Calculated properties

Compound	Symmetry	Case	Theory	Remark	Result
amorphous HfO₂ with 6.7 OH/nm²	-	(cyclopentadienyl)trimethoxohafnium adsorbed on a full inhibitor layer of bis(dimethylamino)dimethylsilane (bound by SiMe2(NMe2)2 + H* → SiC4H12N* + C2H7N; 1.7 per nm²), less one molecule per cell,, 1.19 nm² surface unit cell, gas-phase pressure of 10 Pa	transition-state theory on HSE06-D3(BJ)//r2SCAN+rVV10	not checked against measurements; one patch of a glass that a learned potential made; with estimated vibrations	log10(θ) at adsorption-desorption equilibrium for the intact molecule, 250 °C, reactions ignored -1.2
one V atom on a substrate-free 1T-PtSe₂ single layer with an isolated Se vacancy in the upper atomic plane of Se	-	at the site where it settles coming from above, 47 atoms per repeat unit of the sheet	r2SCAN+rVV10	-	E_HOMO vs. vacuum level on the side with the atom -5.62 eV; E_LUMO − E_vac (atom side) -4.47 eV
tetragonal polymorph of HfO₂ (P42/nmc) with 3.12% of its cation sites taken by Y and 3.12% by Nb	-	stress-free, Hf₃₀YNbO₆₄ SQS supercell, one configuration	r2SCAN+rVV10	not checked against measurements	ε∞ (mean) 4.79
wurtzite-type Al₀.₇₅Sc₀.₂₅N containing O at 6.25% of anion sites and charge-balancing cation vacancies at 2.08% of cation sites	-	(0001) film, εxx = εyy = -1%, single SQS cell (Al₃₅Sc₁₂N₄₅O₃), single ferroelectric domain	LDA	the same calculation in r2SCAN+rVV10 missed its lab check	piezoelectric strain coefficient d33,f of a clamped thin film, normal to the film plane 7.65 pm/V
BN	P63/mmc	(0001) surface, layered hexagonal structure, 19.6 Å slab, relaxed in the 1×1 cell, cut between atomic planes 3.26 Å apart, with B and N outermost on both sides, for the outermost N atom	r2SCAN+rVV10	-	out-of-plane displacement Δz from the bulk site (positive outward) 0.03 Å; in-plane shift Δr∥ from the bulk lattice site 0.00 Å; q_Bader -2.27 e; d_min(N-B) 1.443 Å
am-Ga₂O₃	-	H atom (neighbours Ga at 1.59 Å (which has 3 O), Ga at 2.02 Å (4 O); nearest O at 2.73 and 2.74 Å) at an O vacancy holding two H (charge +1; as one H on metal and a hydroxyl; the missing O was bonded to 3 Ga; nearest metals Ga at 1.9 Å, Ga at 1.9 Å, Ga at 2.5 Å, Ga at 3.3 Å and Ga at 3.5 Å)	HSE06 on r2SCAN geometries	not checked against measurements; a learned potential made the glass; this form is never the stable one in HSE06	A_iso(¹H) 2.1 MHz; smallest-magnitude principal value of the ¹H hyperfine tensor -2.1 MHz; second-strongest principal hyperfine coupling to the hydrogen-1 nucleus -2.4 MHz; largest-magnitude principal value of the ¹H hyperfine tensor 10.7 MHz
monoclinic P21/c ZrO₂ co-doped with Al (6.25%) and Ta (6.25%) on the cation sublattice	-	stress-free, Zr₂₈Al₂Ta₂O₆₄ SQS supercell, one configuration	PBEsol	not checked against measurements	shortest pseudocubic lattice parameter 5.098 Å; bpc (apc ≤ bpc ≤ cpc) 5.154 Å; longest cell edge in the pseudocubic setting 5.295 Å
Si₂N₂O in non-crystalline form	-	reaction Si-N + NH3 → Si-NH2 + H-N of one molecule with one Si-N bond, one reaction site chosen for its low-lying saddle point, scissile bond 1.76 Å, target Si with a first shell of 2 O and 2 N, leaving N shared by 3 Si at 116° and 130° to the scissile bond	PBE0-D3(BJ) on r2SCAN+rVV10 geometries	the same calculation in r2SCAN+rVV10 missed its lab check on reaction energies; a learned potential made the glass	energy change on reaction, starting from the free gas and the gas-free glass (negative when favoured) -0.89 eV